Calculated properties

r2SCAN+rVV10 run on C26H10N4S4 (P-1) finished: ΔHf = 0.20 eV per atom
r2SCAN+U run on Mn2InGaO6 (#146) finished: electric field gradient Vzz at In = 5.33 ×10²¹ V/m², indium electric field gradient (EFG) asymmetry parameter = 0.00, magnitude of e²qQ/h at the In site = 99.5 MHz, highest-frequency In NQR line = 16.6 MHz, electric field gradient Vzz at Ga = 2.28 ×10²¹ V/m², gallium electric field gradient (EFG) asymmetry parameter = 0.00
r2SCAN+U run on MgFe2(PO4)2 (#15) finished: mean atoms-in-molecules (AIM) charge on Mg = 1.79 e, mean atoms-in-molecules (AIM) charge on Fe = 1.51 e, mean atoms-in-molecules (AIM) charge on P = 3.88 e, mean atoms-in-molecules (AIM) charge on O = -1.57 e
DFT (r2SCAN) run on MgRhCuAu (#216) finished: DOS at EF = 0.22 per eV per atom
DFT (r2SCAN) run on Ba3Zn2Al2 (#57) finished: Ba 5d PDOS at EF (states/eV/Ba atom) = 0.76, Zn 3d PDOS at EF (states/eV/Zn atom) = 0.011, Al 3p PDOS at EF (states/eV/Al atom) = 0.80
r2SCAN+U run on Ca9Y3Co4O24 (P1) finished: shear modulus = 59.7 GPa, Young's modulus of elasticity = 153 GPa, Poisson's ratio ν = 0.28, mass per unit volume = 4.16 g/cm^3, bulk modulus −V(∂P/∂V) = 112 GPa, universal elastic anisotropy (AU) = 0.28
DFT (r2SCAN) run on MgIr5Ga4 (#123) finished: interband part of Im ε(ω) at a photon energy of 3 eV = 13, interband part of Im ε(ω) at a photon energy of 5 eV = 6.9
DFT (r2SCAN) run on UPuNiPt (#216) finished: ⟨V_Bader⟩(U) = 18.1 Å³, ⟨V_Bader⟩(Pu) = 18.3 Å³, ⟨V_Bader⟩(Ni) = 13.7 Å³, ⟨V_Bader⟩(Pt) = 20.7 Å³
DFT (r2SCAN) run on Cu3As (I-43d) finished: magnitude of e²qQ/h at the As site = 39.5 MHz, highest-frequency As NQR line = 19.8 MHz
r2SCAN+rVV10 run on C8H9BF5NS (#2) finished: ΔHf = -0.49 eV per atom
r2SCAN+rVV10 run on Rb3LaU2S6 (#12) finished: magnetic moment at the La site = 0.05 μB, magnetic moment at the U site = 2.58 μB
hybrid DFT (HSE06) run on NaTaSeS (#186) finished: theoretical Eg^dir = 1.82 eV, theoretical Eg (with SOC) = 0.91 eV, theoretical smallest direct gap including spin–orbit coupling (SOC) = 1.78 eV
DFT (r2SCAN) run on Mg2PdAgAu4 (#123) finished: interband part of Im ε(ω) at a photon energy of 3 eV = 7.9, interband part of Im ε(ω) at a photon energy of 5 eV = 4.7
r2SCAN+rVV10 run on Li2Nb4O11 (#12) finished: band gap pressure coefficient = -16.0 meV/GPa, theoretical band-gap deformation potential dE_g/d ln V = 0.76 eV, theoretical rate of change of the minimum vertical gap with the natural logarithm of volume = 0.76 eV, bulk modulus −V(∂P/∂V) = 47.5 GPa
DFT (r2SCAN) run on AuSn2P (#166) finished: elastic constant C11 = 116 GPa, elastic constant C12 = 41.3 GPa, elastic constant C13 = 65.9 GPa, elastic constant C33 = 137 GPa, elastic constant C44 = 51.8 GPa, elastic constant C14 = 16.5 GPa
DFT (r2SCAN) run on La4NiPd3 (#25) finished: average volume per atom = 24.9 Å^3/atom